Formula  Space group  Theory  Remark  Result
Sr2LiO2Br  R-3m  SG4  doubtful  reciprocal of the direction-averaged inverse hole effective mass 3.396 m0
BiSbNb₂O₈  Cm  DFT (PBEsol)  -  reciprocal of the direction-averaged inverse hole effective mass 2.379 m0; maximum zone-centre vibrational frequency of the computational cell 880.4 1/cm
ordered Al₀.₅Ga₀.₅P₀.₅As₀.₂₅Sb₀.₂₅  Pmm2  DFT (PBEsol)  doubtful  reciprocal of the direction-averaged inverse hole effective mass 0.333 m0
strontium magnesium phosphide (Sr₂MgP₂)  Cmc2₁  r2SCAN meta-GGA  -  reciprocal of the direction-averaged inverse hole effective mass 0.647 m0; maximum zone-centre vibrational frequency of the computational cell 324.6 1/cm
ordered Mg₀.₂₅Hg₀.₁₂₅Zn₀.₆₂₅Se  P3m1  r2SCAN+rVV10  -  reciprocal of the direction-averaged inverse hole effective mass 0.396 m0
Sn₂PtS₄Se₂  P3m1  r2SCAN+D3(BJ)  -  reciprocal of the direction-averaged inverse hole effective mass 1.248 m0
CsIBr₂  R-3m  PBEsol+D4  -  reciprocal of the direction-averaged inverse hole effective mass 1.142 m0; Hill-averaged shear modulus G_H 6.72 GPa; VRH Young's modulus 17.20 GPa; C11 24.01 GPa; C12 9.27 GPa
rubidium magnesium antimonide (RbMg₄Sb₃)  P4/mmm  DFT (PBEsol)  -  reciprocal of the direction-averaged inverse hole effective mass 0.520 m0; Hill-averaged shear modulus G_H 11.89 GPa; VRH Young's modulus 30.44 GPa; C11 61.25 GPa; C12 9.62 GPa
strontium magnesium oxide (SrMgO₂)  P4/mmm  WC  -  reciprocal of the direction-averaged inverse hole effective mass 1.037 m0
PCl₂Br  P1  r2SCAN+D3(BJ)  -  reciprocal of the direction-averaged inverse hole effective mass 0.769 m0
potassium barium magnesium phosphide (K₂BaMgP₂)  P-4m2  mBJ  -  reciprocal of the direction-averaged inverse hole effective mass 4.787 m0
beryllium mercury sulfide (BeHg₃S₄)  P-43m  DFT (PBEsol)  -  reciprocal of the direction-averaged inverse hole effective mass 0.865 m0; Hill-averaged shear modulus G_H 22.90 GPa; VRH Young's modulus 61.75 GPa; maximum zone-centre vibrational frequency of the computational cell 480.1 1/cm; mixing enthalpy with respect to F-43m BeS and F-43m HgS 43.64 meV/atom; ν (Hill average) 0.348